Calculated properties

WC predicts that cubic CaMgAgLa (space group F-43m, No. 216) (remark: doubtful: it includes the strain energy of another functional's geometry) has a formation energy of -0.16 eV per atom. r2SCAN gives orthorhombic Sc2NiSb (space group Amm2, No. 38) a formation energy of -0.73 eV per atom. HSE06 predicts that Sr4Sb2O (space group I4mm) (+1.2% biaxial strain in the (001) plane) has a calculated band gap of 1.58 eV. PET-OMat-S (machine-learned potential) predicts that tetragonal HgCdSn2Sb4 (space group I-4, No. 82) has an elastic constant C44 of 18.80 GPa, a Poisson's ratio (Hill average) of 0.349, a longitudinal speed of sound in a polycrystal of 3.015 km/s, a transverse speed of sound in a polycrystal of 1.451 km/s and an elastic Debye temperature of 146.6 K. revTPSS predicts that trigonal Sr2CN2F2 (space group P-3m1, No. 164) has a volume of 17.1 Å³ per atom. r2SCAN predicts that MgY2Rh (space group P4/mmm) has a formation energy of -0.50 eV per atom. rVV10 predicts that SnGeSb2Se5 (space group R3m) has a density of 5.448 g/cm³, a mean distance to the nearest neighbour of 2.827 Å, a lattice constant a of 4.110 Å, a lattice constant c of 51.87 Å and a mean distance from the Se site to its first shell of neighbours of 2.935 Å. HSE06 gives MnNiP4 (space group P2/m) an elastic Debye temperature of 750.5 K.